Calculated properties

* ZnAgCaSi2 (I-4m2), neutral Ag vacancy (V_Ag), 25-atom cell, chemical potentials of the pure elements: HSE06 hybrid DFT (remark: doubtful: it includes the strain energy of another functional's geometry) ΔE_f 0.98 eV
* Ga3In5Se4S4 (P1), neutral Se vacancy (V_Se) (site 4 of 4), 32-atom cell, chemical potentials of the pure elements: HSE06+D3(BJ) (remark: doubtful: it includes the strain energy of another functional's geometry) ΔE_f 2.56 eV
* MoWS2Te2, neutral S-on-Te antisite (S_Te) (next to 2 Mo and 1 W) in a sheet, 36-atom cell, chemical potentials of the pure elements: PET-OMat-S (machine-learned potential) ΔE_f -1.26 eV
* YGe2TaO8 (I-4m2), neutral O vacancy (V_O) (site 1 of 2), 36-atom cell, chemical potentials of the pure elements: SevenNet-0 (machine-learned potential) ΔE_f 3.24 eV
* Ga2AlN2P (P3m1), neutral Ga vacancy (next to 1 N), 24-atom cell, from the pure elements: TPSS (remark: doubtful: it includes the strain energy of another functional's geometry) ΔE_f 0.74 eV
* Ti3HfO8 (Cm), neutral O vacancy (V_O) (site 1 of 8), 36-atom cell, chemical potentials of the pure elements: WC (remark: doubtful: it includes the strain energy of another functional's geometry) ΔE_f 5.21 eV
* TiHf3Se8 (R-3m), neutral O interstitial defect (O_i), 24-atom cell, chemical potentials of the pure elements: vdW-DF-cx (remark: doubtful: it includes the strain energy of another functional's geometry) ΔE_f -1.77 eV
* YBaF5 (P4/mmm), neutral Y vacancy (V_Y), 28-atom cell, chemical potentials of the pure elements: r2SCAN meta-GGA ΔE_f 20.66 eV